Crystal, Space group, Theory, Result
Ca3 Ga3 Si1, C2/m, r2SCAN, per-atom electron population of the occupied Ga(4s) states 1.4; occupied Ga 4s band center relative to the Fermi level -6.09 eV; per-atom electron population of the occupied Ga(4p) states 2.7; occupied Ga 4p band center relative to the Fermi level -2.26 eV; per-atom electron population of the occupied Si(3p) states 3.2; occupied Si 3p band center relative to the Fermi level -3.39 eV
Na3Eu(CO3)3, Ama2, r2SCAN, "per-atom electron population of the occupied Eu(5d) states 1.1; europium 5d band centre (filled states only, valence band top at zero) -4.13 eV; per-atom electron population of the occupied Eu(4f) states 6.2; europium 4f band centre (filled states only, valence band top at zero) -0.96 eV; per-atom electron population of the occupied C(2p) states 1.4; carbon 2p band centre (filled states only, valence band top at zero) -6.05 eV"
Rh2 Y3 Zn9, Immm, r2SCAN, per-atom electron population of the occupied Y(4d) states 2.6; occupied Y 4d band center relative to the Fermi level -2.25 eV; per-atom electron population of the occupied Rh(4d) states 8.7; occupied Rh 4d band center relative to the Fermi level -2.29 eV; per-atom electron population of the occupied Zn(3d) states 10; occupied Zn 3d band center relative to the Fermi level -7.40 eV
Ni2RhSe2, P-1, r2SCAN, per-atom electron population of the occupied Ni(3d) states 8.9; occupied Ni 3d band center relative to the Fermi level -1.75 eV; per-atom electron population of the occupied Rh(4d) states 8.2; occupied Rh 4d band center relative to the Fermi level -3.14 eV; per-atom electron population of the occupied Se(4p) states 4.4; occupied Se 4p band center relative to the Fermi level -5.29 eV
Au1 Ca1 Ga1 Zn2, Imm2, r2SCAN, per-atom electron population of the occupied Ga(4p) states 3.1; occupied Ga 4p band center relative to the Fermi level -2.95 eV
SrPtZnAl, R3m, r2SCAN, per-atom electron population of the occupied Pt(5d) states 9.3; occupied Pt 5d band center relative to the Fermi level -3.62 eV; per-atom electron population of the occupied Zn(3d) states 10; occupied Zn 3d band center relative to the Fermi level -7.61 eV; per-atom electron population of the occupied Al(3p) states 2.9; occupied Al 3p band center relative to the Fermi level -2.94 eV
O8 P2 W1, Pnma, r2SCAN, "per-atom electron population of the occupied W(5d) states 3.1; tungsten 5d band centre (filled states only, valence band top at zero) -4.95 eV; per-atom electron population of the occupied P(3p) states 1.1; phosphorus 3p band centre (filled states only, valence band top at zero) -5.76 eV; per-atom electron population of the occupied O(2p) states 4.9; oxygen 2p band centre (filled states only, valence band top at zero) -3.30 eV"
Hf4TiN5, I4/m, r2SCAN, per-atom electron population of the occupied Hf(5d) states 2.4; occupied Hf 5d band center relative to the Fermi level -4.92 eV; per-atom electron population of the occupied Ti(3d) states 2.6; occupied Ti 3d band center relative to the Fermi level -3.05 eV; per-atom electron population of the occupied N(2p) states 4.2; occupied N 2p band center relative to the Fermi level -5.78 eV
Ag1 As1 Mo1 O6, P-31c, r2SCAN, "per-atom electron population of the occupied Ag(4d) states 9.8; silver 4d band centre (filled states only, valence band top at zero) -1.39 eV; per-atom electron population of the occupied Mo(4d) states 3.3; molybdenum 4d band centre (filled states only, valence band top at zero) -5.47 eV; per-atom electron population of the occupied As(4s) states 0.6; arsenic 4s band centre (filled states only, valence band top at zero) -10.44 eV"
B2 Co5 Ta2 Zn1, P4/mbm, r2SCAN, per-atom electron population of the occupied B(2p) states 2.8; occupied B 2p band center relative to the Fermi level -4.63 eV
Ga3 Mg1 Sn1, Pmmn, r2SCAN, per-atom electron population of the occupied Ga(4s) states 1.3; occupied Ga 4s band center relative to the Fermi level -5.90 eV; per-atom electron population of the occupied Ga(4p) states 2.2; occupied Ga 4p band center relative to the Fermi level -3.86 eV; per-atom electron population of the occupied Sn(5s) states 1.6; occupied Sn 5s band center relative to the Fermi level -6.48 eV
Ac1 Rh2 Sn1, R-3m, r2SCAN, per-atom electron population of the occupied Sn(5s) states 1.2; occupied Sn 5s band center relative to the Fermi level -8.25 eV; per-atom electron population of the occupied Sn(5p) states 2.6; occupied Sn 5p band center relative to the Fermi level -3.28 eV